Compound  Case  Functional  Remark  Result
isolated slab with 8 metal-atom layers built from bulk ferroelectric Pca21 Hf<sub>0.5</sub>Zr<sub>0.5</sub>O<sub>2</sub> in the (110) orientation  c as the polar axis, Hf layers alternating with Zr layers, each surface carrying 5 adsorbed H<sub>2</sub>O per 37 Å²  one-shot HSE06 on r²SCAN+rVV10 orbitals and geometries  not checked against measurements  relative energy (references: bulk monoclinic P21/c and free H<sub>2</sub>O, 0 K) -132.2 meV per cation; E(parent bulk) − E(monoclinic P21/c bulk) 66.7 meV per cation
free-standing (010) slab of monoclinic (P21/c) ZrO<sub>2</sub> with 6 cation layers  H<sub>2</sub>O coverage of 3 per 27 Å² on each side  PBEsol on r²SCAN+rVV10 geometries  not checked against measurements  relative energy (references: bulk monoclinic P21/c and free H<sub>2</sub>O, 0 K) -166.9 meV per cation
free-standing (-111) slab of monoclinic (P21/c) HfO<sub>2</sub> with 5 cation layers  H<sub>2</sub>O coverage of 2 per 44 Å² on each side  PBEsol on r²SCAN+rVV10 geometries  not checked against measurements  relative energy (references: bulk monoclinic P21/c and free H<sub>2</sub>O, 0 K) 46.5 meV per cation